a free-standing (111) film of 5 cation layers cut from polar orthorhombic (Pca21) ZrO2, polar axis c, with 4 HF taken up on each face per 46 Å² cell by r²SCAN+rVV10 (remark: not checked against measurements) => average cation–OH bond length for 3-fold coordinated OH on the positive polar surface 2.29 Å, Bader charge averaged over OH species bonded to 3 cations at the surface with positive bound charge -0.68 e, ⟨d(M–H2O)⟩ for H2O bound to 1 cation on the P+ face 2.33 Å, average net Bader charge of 1-fold cation-coordinated H2O at the positive polar surface 0.05 e
freestanding (110)-oriented monoclinic Hf0.5Zr0.5O2 (P21/c) thin film with a thickness of 8 cation layers, cations ordered in alternating Hf and Zr planes, 5 H2O per surface, in-plane cell area 38 Å² by r²SCAN+rVV10 (remark: not checked against measurements; some molecules are loosely bound and turn easily; sensitive to the arrangement of H) => mean bond distance of OH bridging 3 cations on the side with the higher vacuum level 2.24 Å, mean Bader charge on OH coordinated to 3 cations on the higher-vacuum-level side -0.69 e, mean Bader charge of H2O bound to no cations (at the face with the higher vacuum level) 0.00 e, average bond length d of H2O with 1 cation neighbor on the higher-vacuum-level side 2.28 Å, average partial charge (Bader) on H2O attached to 1 cation on the face where the vacuum level is higher -0.03 e
a free-standing (10-10) film of 6 cation layers cut from wurtzite (P63mc) ZnO, 2×1 cell, with 1 H2O taken up on each face per 34 Å² cell by r²SCAN+rVV10 (remark: not checked against measurements) => mean cation–OH bond distance for 3-fold coordinated OH at the surface 2.00 Å, average Bader charge of surface OH bonded to 3 cations -0.63 e
free-standing (101) slab of polar orthorhombic (Pca21) HfO2 with 8 cation layers, polar axis along c, 5 H2O adsorbed on each surface per 36 Å² cell by r²SCAN+rVV10 (remark: not checked against measurements; it may have no barrier to the lower form; only metastable) => average cation–OH bond length for 3-fold coordinated OH on the positive polar surface 2.26 Å, Bader charge averaged over OH species bonded to 3 cations at the surface with positive bound charge -0.69 e, mean Bader charge of H2O bound to no cations (at the polarization's positive face) 0.00 e, ⟨d(M–H2O)⟩ for H2O bound to 1 cation on the P+ face 2.24 Å, average net Bader charge of 1-fold cation-coordinated H2O at the positive polar surface -0.03 e